Within HSE06 ΔSCF on r2SCAN+rVV10 geometries, a C atom (in a molecule with no bond to the surface; bonded to 3 H and C; one of 8 alike) of intact adsorbed Hf(NEt2)4 on α-cristobalite SiO2(101) with 2.4 OSiMe3 and 2.4 OH per nm² (coverage 0.61 per nm²) (remark: its lab check passed, but had no case like this; one of several forms of this termination) is found to have a C 1s core-level binding energy (CLBE, from the surface's pre-adsorption vacuum level, aligned to one measured peak) of 289.40 eV.